DFT results

Q: What does r²SCAN+U give for BrClCo [#31]?
A: The magnetic moment is 0.00 Bohr magnetons per atom.

Q: What does r²SCAN+U+rVV10 give for Br2Mn [#58]?
A: The largest local moment is 4.54 μB, the saturation magnetization is 0.00 T and the lowest energy among non-FM spin configurations, referenced to FM is -28.4 meV per magnetic atom.
When Br2Mn (trigonal, P-3m1) is measured, the ordered moment is 5 μB (for Mn, 1.35 K).

Q: What does DFT-PBE give for B2 GaRh [#221]?
A: The computed bandgap energy is 0.00 eV.

Task: estimate the DFT-HSE06 result for Br6Cs2CuIn [#166].
Answer: computed direct band gap 1.27 eV